Simulation summary

r2SCAN+rVV10 run on Rh(001) on GeO2(0001) (quartz structure) finished: spacing = 2.78 Å
r2SCAN+rVV10 run on Mg(0001) bonded to Mg-terminated KMgF3(001) finished: spacing = 2.42 Å
r2SCAN+rVV10 run on Cr(110) bonded to InTaO4(010) finished: spacing = 1.26 Å
r2SCAN+rVV10 run on Cu(001) bonded to Sc2O3(110) finished: spacing = 1.90 Å
r2SCAN+rVV10 run on Bi(0001) on SiO2(110) (rutile structure) finished: spacing = 2.57 Å
r2SCAN+rVV10 run on Rh(111) on WO3(001) (monoclinic tungsten trioxide structure) finished: spacing = 1.95 Å
r2SCAN+rVV10 run on Pb(001) on AlF3(01−12) (rhombohedral trifluoride structure) finished: spacing = 2.05 Å
r2SCAN+rVV10 run on In(101) bonded to diamond-structured C(001) finished: spacing = 2.05 Å
r2SCAN+rVV10 run on Ni(001) bonded to SrO-terminated SrTiO3(001) finished: spacing = 2.29 Å
r2SCAN+rVV10 run on Mg(0001) bonded to ThO2(111) finished: spacing = 2.32 Å
r2SCAN+rVV10 run on Li(110) bonded to PtSi(111) finished: spacing = 1.07 Å
r2SCAN+rVV10 run on Rh(111) bonded to La2SiO5(100) finished: spacing = 2.29 Å